Computed values

[PBEsol+DMFT] Co2Rh4Ni5 in P-1, triclinic: largest persistent d-electron local moment in the paramagnet = 1.064 Bohr magnetons, largest instantaneous d-shell moment m_inst = 1.722 Bohr magnetons, m*/m_band = 2.096
[PBEsol+DMFT] MnNi4Si2Ge4 in I-42m, tetragonal: largest persistent d-electron local moment in the paramagnet = 3.766 Bohr magnetons, largest instantaneous d-shell moment m_inst = 3.876 Bohr magnetons
[PBEsol+DMFT] Co2AuSn in Pmmm, orthorhombic, biaxially strained by +1% in the (100) plane (tetragonal {110}): largest persistent d-electron local moment in the paramagnet = 0.617 Bohr magnetons, largest instantaneous d-shell moment m_inst = 1.498 Bohr magnetons
[PBEsol+DMFT] Cu2ZnSnSe4 in I-42m, Mn substituting for Cu, 1 in 8: largest persistent d-electron local moment in the paramagnet = 4.782 Bohr magnetons, largest instantaneous d-shell moment m_inst = 4.806 Bohr magnetons
[PBEsol+DMFT] rhombohedral BiFeO3 in R3c: largest persistent d-electron local moment in the paramagnet = 4.685 Bohr magnetons, largest instantaneous d-shell moment m_inst = 4.713 Bohr magnetons
[PBEsol+DMFT] BaCu3O4 in Cmmm: largest persistent d-electron local moment in the paramagnet = 0.455 Bohr magnetons, largest instantaneous d-shell moment m_inst = 0.909 Bohr magnetons
[PBEsol+DMFT] ScCo2 in P63/mmc, (10-10) surface, 4.1 Å film: largest persistent d-electron local moment in the paramagnet = 1.530 Bohr magnetons, largest instantaneous d-shell moment m_inst = 1.802 Bohr magnetons
[PBEsol+DMFT] VNbO4 in I41/a, (001) surface, 10.1 Å film: largest persistent d-electron local moment in the paramagnet = 1.933 Bohr magnetons, largest instantaneous d-shell moment m_inst = 2.145 Bohr magnetons
[PBEsol+DMFT] Ti3MoRuCo in P4mm, tetragonal, neutral cobalt-on-ruthenium antisite defect, 24-atom supercell: largest persistent d-electron local moment in the paramagnet = 0.280 Bohr magnetons, largest instantaneous d-shell moment m_inst = 1.755 Bohr magnetons
[PBEsol+DMFT] TiCu2Al in Fm-3m, cubic: largest persistent d-electron local moment in the paramagnet = 0.150 Bohr magnetons, largest instantaneous d-shell moment m_inst = 1.661 Bohr magnetons
[PBEsol+DMFT] Zr2Ti2CrN5 in I4/mmm, tetragonal, neutral chromium vacancy, 50-atom supercell: largest persistent d-electron local moment in the paramagnet = 2.603 Bohr magnetons, largest instantaneous d-shell moment m_inst = 2.889 Bohr magnetons
[PBEsol+DMFT] Co2Hf3Ge4(010) in C2/m, monoclinic, 4.0 Å thick layer: largest persistent d-electron local moment in the paramagnet = 0.305 Bohr magnetons, largest instantaneous d-shell moment m_inst = 1.456 Bohr magnetons, m*/m_band = 1.286
[PBEsol+DMFT] Nb2Cu3Al in P63/mmc, hexagonal, substitutional hafnium on the niobium site, 1 of 12 replaced: largest persistent d-electron local moment in the paramagnet = 0.547 Bohr magnetons, largest instantaneous d-shell moment m_inst = 1.841 Bohr magnetons
[PBEsol+DMFT] FeIr2 in C2/m, monoclinic (remark: not the ground state): largest persistent d-electron local moment in the paramagnet = 1.661 Bohr magnetons, largest instantaneous d-shell moment m_inst = 2.367 Bohr magnetons, m*/m_band = 2.521
[PBEsol+DMFT] BaFeCoP2(100) in I-4m2, tetragonal, 7.4 Å thick layer: largest persistent d-electron local moment in the paramagnet = 1.461 Bohr magnetons, largest instantaneous d-shell moment m_inst = 2.079 Bohr magnetons, m*/m_band = 2.698
[PBEsol+DMFT] FeAu4 in I4/mmm: largest persistent d-electron local moment in the paramagnet = 2.739 Bohr magnetons, largest instantaneous d-shell moment m_inst = 2.866 Bohr magnetons